DFT results

crystal & functional & work function [eV] & experiment \\
\hline
CrB-type TaB(131) slab & r²SCAN & 3.72 & TaB (Cmcm): work function 2.9 eV \\